Q: What does HSE give for TaMnPt2 [I4/mmm]?
A: The mean density of states in a window of roughly ±0.2 eV centred on EF is 0.378 states/eV per atom, the spin polarization near EF is -39.35 % and the maximum spin magnetic moment on a single atom is 3.924 Bohr magnetons.

Task: estimate the r2SCAN+D3(BJ)-ATM result for WIrRhAl intermetallic [I4/mmm].
Answer: cell volume per atom 13.9 Å^3/atom

Q: What does MGGAC give for the neutral Va_Zr defect (6-fold site) in Zr₁₀CrSb₄As [C2] (32-atom supercell) (remark: doubtful: the average over energy may be far from the value at the Fermi level itself, and can even change the other way)?
A: The mean density of states in a window of roughly ±0.4 eV centred on EF is 0.744 states/eV per atom.

Q: What does r2SCAN+SOC give for the neutral Va_Hf defect (16-fold site) in hafnium ruthenium silicide (Hf₂RuSi₂) [C2/m] (30-atom cell, μi = μi(pure element)) (remark: doubtful: it includes the strain energy of another functional's geometry)?
A: The defect formation energy is 3.86 eV.

Task: estimate the MACE-MPA-0 (machine-learned potential) result for the Cd_Au defect in YbAu₄ intermetallic [C2/m] (substitution level 1/24).
Answer: energy of substitution 0.01 eV

Task: estimate the r²SCAN result for V substituting for Zr in ZrNi2Si2 [I4/mmm] (1 in 5).
Answer: mean density of states in a window of roughly ±0.4 eV centred on EF 0.573 states/eV per atom, spin polarization near EF 0.65 %, total spin moment ms of the cell 1.341 Bohr magnetons and maximum spin magnetic moment on a single atom 2.062 Bohr magnetons

Q: What does r²SCAN give for a (010) slab of titanium molybdenum carbide (Ti₅MoC₆) [C2/m] (9.1 Å thin film)?
A: The mean distance to the closest neighbouring atom is 2.057 Å, the slab thickness between the outermost nuclei is 7.568 Å and the shortest nearest-neighbor distance is 2.021 Å.

Task: estimate the HSE03 result for Pb substituting for Tl in Tl2CuNiF6 [P4/mmm] (1 in 6) (remark: not the ground state).
Answer: mean density of states in a window of roughly ±0.4 eV centred on EF 0.062 states/eV per atom, spin polarization near EF -100 %, total spin moment ms of the cell 8 Bohr magnetons and maximum spin magnetic moment on a single atom 1.804 Bohr magnetons

Q: What does HSE give for the neutral Va_C defect (site 3 of 4) in Hf₆NbC₄N₃ [Cm] (42-atom supercell)?
A: The mean density of states in a window of roughly ±0.4 eV centred on EF is 0.192 states/eV per atom.

Task: estimate the MS-PBEl result for a (101̄0) slab of lithium thallium titanium chloride (LiTl₂TiCl₆) [P3̄m1] (17.8 Å thin film).
Answer: maximum spin magnetic moment on a single atom 0.892 Bohr magnetons

Task: estimate the HSE result for the (100) surface of BaCa3Pd [I4mm] (5.7 Å film) (remark: doubtful).
Answer: VBM depth below vacuum 2.48 eV

Q: What does TPSS give for a (112̄0) slab of lithium strontium selenide (Li₂SrSe₂) [P3̄m1] (8.6 Å thin film)?
A: The VBM depth below vacuum is 4.80 eV.

Q: What does r2SCAN+rVV10 give for Ba substituting for La in a sheet of LaFI2 (1 in 9)?
A: The work function is 6.84 eV.

Q: What does HSE give for a (001) slab of Sr₃SeTe₂ [Immm] (6.9 Å thin film)?
A: The VBM depth below vacuum is 4.38 eV.

Task: estimate the r²SCAN result for CdAlSbS [R3m].
Answer: cell volume per atom 27.3 Å^3/atom

Task: estimate the r2SCAN+D3(BJ)-ATM result for the (101) surface of HfO2 [P42/nmc] (8.8 Å film).
Answer: calculated Eg 4.82 eV
As measured, bulk HfO2 (phase not stated) has a band gap of 5.65 eV (300 K).